With DFT-PBEsol, we obtain for BaMgAg$_2$ (space group #166) a density of states within about 0.2 eV of the Fermi level of 0.533 states/eV per atom, a mean Fermi velocity of 5.952 10⁵ m/s, a shear modulus (Hill average) of 17.70 GPa, a Young's modulus (Hill average) of 45.66 GPa, an elastic constant C11 of 75.17 GPa and an elastic constant C12 of 32.23 GPa.

With WC, we obtain for TiCuAl$_2$ (space group #225) a density of states within about 0.2 eV of the Fermi level of 0.854 states/eV per atom and a mean Fermi velocity of 2.808 10⁵ m/s.

With LDA (VWN), we obtain for Y$_2$PtP (space group #38) a density of states within about 0.2 eV of the Fermi level of 0.483 states/eV per atom and a mean Fermi velocity of 4.005 10⁵ m/s.

Calculations on LaAgSi (space group I41md) (+2.4% biaxial strain in the (001) plane, other dimensions held) with DFT-PBEsol yield a density of states within about 0.2 eV of the Fermi level of 0.830 states/eV per atom, an energy relative to the unstrained cell of 14.04 meV/atom and a mean in-plane stress, positive in tension of 3.848 GPa.

Calculations on NiNbTe (space group P3m1) with DFT (LDA) yield a density of states within about 0.2 eV of the Fermi level of 0.851 states/eV per atom and a mean Fermi velocity of 2.741 10⁵ m/s.

With DFT-r2SCAN, we obtain for BaCuSn (space group #194) a density of states within about 0.2 eV of the Fermi level of 0.777 states/eV per atom, a shear modulus (Hill average) of 17.44 GPa, a Young's modulus (Hill average) of 46.16 GPa, an elastic constant C11 of 72.83 GPa, an elastic constant C12 of 49.43 GPa and an elastic constant C13 of 22.58 GPa.

With LDA (VWN), we obtain for HfTe$_2$ (space group #186) (at 4.5 GPa) a density of states within about 0.2 eV of the Fermi level of 0.328 states/eV per atom.

Calculations on Sc2SiTe (space group R-3m) (-1% biaxial strain in the (10-10) plane) with WC yield a density of states within about 0.2 eV of the Fermi level of 0.210 states/eV per atom and a mean Fermi velocity of 5.650 10⁵ m/s.

With PBEsol+SOC, we obtain for ScRhAu2 (space group P4/mmm) a density of states within about 0.2 eV of the Fermi level of 0.172 states/eV per atom.

Calculations on MoNi (space group Pmma) (+4.5% shear strain between [001] and [100]) with MVS yield a density of states within about 0.2 eV of the Fermi level of 0.872 states/eV per atom and a mean Fermi velocity of 3.336 10⁵ m/s.

Calculations on BaMg$_2$In$_2$ (space group #139) (on the lattice of BaMg2Au2) with HSE12s yield a density of states within about 0.2 eV of the Fermi level of 0.551 states/eV per atom.

Calculations on RuRh$_2$Pd (space group #123) with SCAN yield a density of states within about 0.2 eV of the Fermi level of 1.054 states/eV per atom and a mean Fermi velocity of 4.750 10⁵ m/s.

With DFT (LDA), we obtain for TiZn2Si (space group P4/mmm) (+2% biaxial strain in the (001) plane) a density of states within about 0.2 eV of the Fermi level of 0.291 states/eV per atom, a mean Fermi velocity of 6.408 10⁵ m/s, an energy relative to the unstrained cell of 9.394 meV/atom and a mean in-plane stress, positive in tension of 5.342 GPa.

With HSEsol, we obtain for Sr$_2$TiNbO$_6$ (space group #87) (+1% uniaxial strain along [110]) a density of states within about 0.2 eV of the Fermi level of 0.189 states/eV per atom.

Calculations on Hf$_3$Zn$_2$Sn (space group #123) with DFT-r2SCAN yield a density of states within about 0.2 eV of the Fermi level of 0.627 states/eV per atom, a Drude plasma energy (mean over directions) of 4.073 eV, a Drude plasma energy (in the basal plane) of 4.602 eV, a Drude plasma energy (along c) of 2.721 eV, a resistivity times mean free path, ρλ (mean over directions) of 14.95 10⁻¹⁶ Ω m² and a resistivity times mean free path, ρλ (in the basal plane) of 11.68 10⁻¹⁶ Ω m².

With MGGAC, we obtain for ZrTi2AgN (space group P4/mmm) (-1% uniaxial strain along [110]) a density of states within about 0.2 eV of the Fermi level of 0.786 states/eV per atom.